Computed values

HSE06 run on Zr4Si2CN (P-3m1) finished: density of electronic states g(E) within roughly 0.2 eV on either side of the Fermi level = 0.303 states/eV per atom, isotropic shear modulus μ (Hill approximation) = 106.4 GPa, Young's modulus (Voigt–Reuss–Hill average) = 264.8 GPa, C11 = 281.6 GPa, C12 = 99.92 GPa, C13 = 119.9 GPa
LAK run on tetragonal Au₇CoSi₂ (I4/mmm) (remark: doubtful) finished: density of electronic states g(E) within roughly 0.2 eV on either side of the Fermi level = 0.329 states/eV per atom, spin polarisation of the electronic states near the Fermi level = -9.23 %
r2SCAN run on beta-Cr₂N finished: density of electronic states g(E) within roughly 0.2 eV on either side of the Fermi level = 1.015 states/eV per atom
PBEsol run on rhombohedral TaTi₃C₂N₂ (R-3m) finished: density of electronic states g(E) within roughly 0.2 eV on either side of the Fermi level = 0.348 states/eV per atom
r2SCAN-L run on monoclinic Ti₃Te₄ (C2/m) finished: density of electronic states g(E) within roughly 0.2 eV on either side of the Fermi level = 0.943 states/eV per atom
PBEsol run on tetragonal Al₃AgPr (I4mm), +1.5% biaxial strain in the (100) plane, other dimensions held finished: density of electronic states g(E) within roughly 0.2 eV on either side of the Fermi level = 1.790 states/eV per atom, spin polarisation of the electronic states near the Fermi level = 81.37 %, maximum atom-resolved spin moment = 2.121 Bohr magnetons, strain energy E_s = 5.108 meV per atom, mean in-plane normal stress in the tension-positive convention = 2.623 GPa
PBEsol run on triclinic PbSnCd₂As₂Sb₂ (P1) finished: density of electronic states g(E) within roughly 0.2 eV on either side of the Fermi level = 0.062 states/eV per atom
PBEsol run on orthorhombic V₃B₄ (Immm), +3% shear strain between [001] and [010] finished: density of electronic states g(E) within roughly 0.2 eV on either side of the Fermi level = 0.406 states/eV per atom, strain energy E_s = 5.656 meV per atom, tangential stress = 7.219 GPa